DFT results

DFT (r2SCAN) gives hydrogen in an interstitial position (Hᵢ) in FeSi-type PtAl a binding energy of one added H atom of -0.79 eV and a volume that one added H atom takes up of 3.3 Å³. DFT (r2SCAN) gives hydrogen in an interstitial position (Hᵢ) in Y₇Pd₂Au in Cmc2₁, no. 36 a binding energy of one added H atom of 1.03 eV, a volume that one added H atom takes up of 1.5 Å³ and a change of the cell's net moment with one H atom added of -1.05 μB. DFT (r2SCAN) predicts that hydrogen in an interstitial position (Hᵢ) in Y₃Ni₁₃Ru₂ in Cmmm, no. 65 has a binding energy of one added H atom of 0.06 eV, a volume that one added H atom takes up of 2.4 Å³, a change of the cell's net moment with one H atom added of -0.55 μB and a net moment lost on adding one H atom of 0.55 μB. DFT (r2SCAN) gives hydrogen in an interstitial position (Hᵢ) in Os₃IrAlSi₃ in R-3m, no. 166 a binding energy of one added H atom of -1.93 eV, a volume that one added H atom takes up of 4.8 Å³ and a change of the cell's net moment with one H atom added of 0.00 μB. DFT (r2SCAN) gives hydrogen in an interstitial position (Hᵢ) in half-Heusler MgCuSb a binding energy of one added H atom of -1.52 eV, a volume that one added H atom takes up of 8.6 Å³ and a change of the cell's net moment with one H atom added of 0.00 μB. DFT (r2SCAN) predicts that hydrogen in an interstitial position (Hᵢ) in Mg₃Ga₉As₁₁ in R3m, no. 160 has a binding energy of one added H atom of -0.87 eV, a volume that one added H atom takes up of -7.1 Å³ and a change of the cell's net moment with one H atom added of 0.00 μB. DFT (r2SCAN) gives hydrogen in an interstitial position (Hᵢ) in Ca₆Cu₂₃ in Fm-3m, no. 225 (remark: in a cell of 29 atoms) a binding energy of one added H atom of 1.07 eV and a volume that one added H atom takes up of -5.3 Å³. DFT (r2SCAN) gives interstitial H in Co5Si in P4/mmm a binding energy of one added H atom of 0.16 eV, a volume that one added H atom takes up of 0.6 Å³, a change of the cell's net moment with one H atom added of -1.5 μB and a net moment lost on adding one H atom of 1.50 μB.